DFT results

Q: What does harmonic transition-state theory on r2SCAN+rVV10//rev-vdW-DF2 give for the reaction Ir(EtCp)(CO)2* → Ir(CO)2* + (EtCp)* on Ir(111) precovered with 7.4 O per nm² (surface cell area 1.61 nm²) (remark: the same calculation in rev-vdW-DF2 missed its lab check on clean surfaces' barriers; may be too fast, as any rise to the separated fragments isn't counted)?
A: The log10 of the forward rate coefficient in s⁻¹ at 200 °C is 9.2, the log10 of the forward rate coefficient in s⁻¹ at 300 °C is 9.9, the log10 of the forward rate coefficient in s⁻¹ at 400 °C is 10.5 and the log10(reaction probability per collision from the gas) at 300 °C, site blocking by the layer ignored is 0.0.

Q: What does r2SCAN+rVV10 give for the etch step (*N)2(*NH)SiF + HCl(g) → (*N)(*NH)SiClF + *NH (HCl breaking the Si-N back bond (to *N)) on amorphous Si3N4 with 4.3 × 10¹⁴ F/cm² and 4.3 × 10¹⁴ NH/cm² (fourfold-coordinated Si, initially 1.59 Å from F and 1.69/1.80/1.84 Å from its N neighbors, 1.80 Å bond dissociates, 1.16 nm² simulation cell) (remark: one patch of a glass that a learned potential made; one site of one small amorphous model; the surface is metastable, as it has a lower form; so low a frequency is only rough)?
A: The lower limit of the transition-state imaginary vibrational frequency is 125 cm-1.